Simulation summary

Within vdW-DF2, trigonal ZrTe2 [P-3m1] is found to have a calculated band gap of 0.00 eV.
tetragonal LaOCl [P4/nmm] was studied in hybrid DFT (HSE06), where its calculated band gap equals 5.59 eV.
cubic LiH [Fm-3m] ((001) in-plane biaxial strain of +1%) was studied in DFT (PBEsol), where its calculated band gap equals 2.63 eV.
Within DFT (PBE), cubic Sn2BiTaO6 [Fm-3m] (remark: doubtful: the gap is so narrow that the bands may be crossed or inverted) is found to have a calculated band gap of 0.03 eV.